Sc₅YO₉ (No. 157); HSE; formation energy -3.61 eV/atom